Calculated properties

HSEsol run on Sc5O2 (C2/c), C substituting for O, 25% C finished: density of states within about 0.4 eV of the Fermi level = 0.706 states/eV per atom
HSE06 hybrid DFT run on W₇Ta (P4̄m2), neutral Hᵢ, 32-atom supercell finished: density of states within about 0.4 eV of the Fermi level = 0.352 states/eV per atom
AM05 run on TaV4S8 (C2/m) finished: density of states within about 0.4 eV of the Fermi level = 0.845 states/eV per atom, spin polarisation near the Fermi level = 15.65 %, largest spin moment on one atom = 1.159 μB
GGA-PBEsol run on L21 AlCo₂Ti, Pb(Al), 1 out of 8 finished: density of states within about 0.4 eV of the Fermi level = 0.571 states/eV per atom, spin polarisation near the Fermi level = 34.94 %, net spin moment of the cell = 8.854 μB, largest spin moment on one atom = 0.743 μB